Simulation summary

DFT (r2SCAN) gives K3NaS4O10 (space group Pm) a lattice parameter a of 6.821 Å, a b-axis length of 5.983 Å, a c lattice constant of 7.389 Å, a theoretical density of 2.414 g/cc, an average nearest-neighbour interatomic distance of 1.747 Å and a lattice parameter β (conventional cell) of 102.2 °.
mBEEF gives TaSr2RbO5 (space group Immm) an atomic volume of 16.3 Å³ per atom.
DFT (PBEsol) gives ordered Mg0.5Zn0.5S (space group I-42d) (external pressure of 4 GPa) a static relative permittivity of 7.4.
DFT (LDA) gives CsCl-type RuV ((110) biaxial strain, ε = -1.5%) a N(E) within ~0.2 eV of E_F of 1.603 states/eV per atom, an average Fermi velocity of 3.013 10⁵ m/s, an energy difference ΔE with respect to the unstrained lattice of 7.040 meV atom⁻¹ and a ⟨σ_∥⟩ (tension positive) of -6.109 GPa.